First-principles data

La4Co3O9 [Pnma]
functional: r2SCAN
heat of formation: -2.71 eV per atom